Ni4Pd3 (I4/mmm, tetragonal)
functional: r2SCAN
density of electronic states g(E) within roughly 0.2 eV on either side of the Fermi level: 0.832 states/eV per atom
spin polarization near EF: -62.55 %
shear modulus (VRH average): 73.95 GPa
E_Hill: 197.1 GPa
elastic constant C11: 291.5 GPa
elastic constant C12: 126.5 GPa

Nb3Ru2Mo3 (Immm, orthorhombic)
functional: r2SCAN+rVV10
density of electronic states g(E) within roughly 0.2 eV on either side of the Fermi level: 0.986 states/eV per atom